According to r²SCAN, cleavage fracture on (001) planes in Ga2O3 (gallia) in C2/m, No. 12 (β-Ga2O3 structure, b < c < a, β = 104°) (remark: this method missed its lab check; may depend on the slab's thickness; leaves out plastic flow and lattice trapping) has a mode I critical stress intensity factor from the Griffith criterion, minimized over crack-front directions of 0.80 MPa m^0.5 and a Griffith fracture toughness K_Ic (max. over crack front orientations) of 0.83 MPa m^0.5.

At the r²SCAN level, cleavage fracture on (100) planes in In (indium metal) in I4/mmm, No. 139 (body-centred tetragonal structure) (remark: this method missed its lab check; in r2SCAN the structure is unstable, or nearly so, even before it's strained; leaves out plastic flow and lattice trapping) shows a mode I critical stress intensity factor from the Griffith criterion, minimized over crack-front directions of 0.118 MPa m^0.5 and a Griffith fracture toughness K_Ic (max. over crack front orientations) of 0.164 MPa m^0.5.

At the r²SCAN level, cleavage fracture on (10-10) planes in ZnO (zinc(II) oxide) in P63mc, No. 186 (hexagonal wurtzite) (remark: this method missed its lab check; leaves out plastic flow and lattice trapping) shows a mode I critical stress intensity factor from the Griffith criterion, minimized over crack-front directions of 0.54 MPa m^0.5 and a Griffith fracture toughness K_Ic (max. over crack front orientations) of 0.56 MPa m^0.5.

At the r²SCAN level, cleavage fracture on (311) planes in Ir (iridium) in Fm-3m, No. 225 (remark: this method missed its lab check; leaves out plastic flow and lattice trapping) shows a mode I critical stress intensity factor from the Griffith criterion, minimized over crack-front directions of 1.97 MPa m^0.5 and a Griffith fracture toughness K_Ic (max. over crack front orientations) of 2.00 MPa m^0.5.